Formula; Case; Theory; Remark; Initial-state chemical shift of the In 1s binding energy from its mean in the defect-free film [eV]; ΔE_B(In 1s, initial state) with respect to the same site in the defect-free cell [eV]
amorphous InGaZnO₄ cooled from the melt at 3 K/ps; "In atom (bonded to 6 O; 3.19 Å from the defect) at interstitial H (charge -1; as H on metal; nearest metals Ga at 1.6 Å, Zn at 1.8 Å, Zn at 2.5 Å, Ga at 2.6 Å and Zn at 2.7 Å)"; r2SCAN meta-GGA; "not checked against measurements; a learned potential made the glass; usually not the lowest form at this charge; without the cell's charged background, about 0.2 eV higher per unit of positive charge; with the core hole its sign may differ"; -0.21; -0.02
a-In–Ga–Zn–O with cation ratio In:Ga:Zn = 2:1:1; "In atom (bonded to 5 O; 3.14 Å from the defect) at an O vacancy holding one H (charge -1; as H on metal; the missing O was bonded to 1 In, 1 Ga and 1 Zn; nearest metals In at 2.2 Å, In at 2.6 Å, Ga at 3.3 Å, Zn at 3.6 Å and Ga at 3.8 Å)"; r2SCAN meta-GGA; "not checked against measurements; a learned potential made the glass; it may ionize in a larger cell; metals trap two of the electrons, and in HSE06 such forms are almost never as stable as charge +1; includes a lasting rearrangement of the glass; without the cell's charged background, about 0.2 eV higher per unit of positive charge; with the core hole its sign may differ"; -0.12; 0.02